Compound  Symmetry  Method  Remark  Volume [A^3/atom]
cubic Mn$_3$Pt  Pm$\bar{3}$m  r²SCAN  doubtful  15.2